First-principles data

amorphous InGaZnO_x (In/Ga/Zn molar ratio 1/3/6), 21 Ga atoms, no defects, quench #8; r2SCAN with semicore states (remark: such values missed their lab check; a learned potential made the glass); mean size of the quadrupole coupling C_Q of ⁷¹Ga (over all) 15.4 MHz; mean size of the quadrupole coupling C_Q of ⁷¹Ga (over the 20 bonded to 4 O) 15.2 MHz
amorphous indium gallium oxide with an atomic In:Ga ratio of 3:1, no defects; HSE06 on r2SCAN geometries (remark: such values missed their lab check; a learned potential made the glass); mean size of the quadrupole coupling C_Q of ⁷¹Ga (highest of 8 quenched samples) 18.9 MHz; scatter (1σ) of the mean size of the quadrupole coupling C_Q of ⁷¹Ga (over 8 quenched samples) 1.4 MHz
amorphous indium gallium oxide with an atomic In:Ga ratio of 1:2, 48 Ga atoms, no defects, quench #4; r2SCAN with semicore states (remark: such values missed their lab check; a learned potential made the glass); mean size of the quadrupole coupling C_Q of ⁷¹Ga (over all) 18.2 MHz; mean size of the quadrupole coupling C_Q of ⁷¹Ga (over the 26 bonded to 4 O) 20.1 MHz; mean size of the quadrupole coupling C_Q of ⁷¹Ga (over the 19 bonded to 5 O) 16.8 MHz; mean size of the quadrupole coupling C_Q of ⁷¹Ga (over the 3 bonded to 6 O) 10.1 MHz
amorphous InGaZnO_x (In/Ga/Zn molar ratio 1/2/1), 36 Ga atoms, no defects, quench #7; LAK on r2SCAN geometries (remark: such values missed their lab check; a learned potential made the glass); mean size of the quadrupole coupling C_Q of ⁷¹Ga (over all) 15.6 MHz; mean size of the quadrupole coupling C_Q of ⁷¹Ga (over the 20 bonded to 4 O) 15.1 MHz; mean size of the quadrupole coupling C_Q of ⁷¹Ga (over the 16 bonded to 5 O) 16.3 MHz
amorphous In-Ga oxide (In:Ga = 2:1), 24 Ga atoms, defect-free, quenched sample 7; r2SCAN with semicore states (remark: such values missed their lab check; a learned potential made the glass); mean size of the quadrupole coupling C_Q of ⁷¹Ga (over all) 21.1 MHz; mean size of the quadrupole coupling C_Q of ⁷¹Ga (over the 14 bonded to 4 O) 23.1 MHz; mean size of the quadrupole coupling C_Q of ⁷¹Ga (over the 10 bonded to 5 O) 18.4 MHz
amorphous Ga-Zn oxide (Ga:Zn = 1:2), 24 Ga atoms, defect-free, quenched sample 6; LAK on r2SCAN geometries (remark: such values missed their lab check; a learned potential made the glass); mean size of the quadrupole coupling C_Q of ⁷¹Ga (over all) 15.7 MHz; mean size of the quadrupole coupling C_Q of ⁷¹Ga (over the 20 bonded to 4 O) 15.4 MHz; mean size of the quadrupole coupling C_Q of ⁷¹Ga (over the 4 bonded to 5 O) 17.4 MHz
amorphous In-Ga-Zn oxide (In:Ga:Zn = 2:1:3), 12 Ga atoms, defect-free, quenched sample 6; r2SCAN with semicore states (remark: such values missed their lab check; a learned potential made the glass); mean size of the quadrupole coupling C_Q of ⁷¹Ga (over all) 16.4 MHz; mean size of the quadrupole coupling C_Q of ⁷¹Ga (over the 8 bonded to 4 O) 16.8 MHz; mean size of the quadrupole coupling C_Q of ⁷¹Ga (over the 4 bonded to 5 O) 15.5 MHz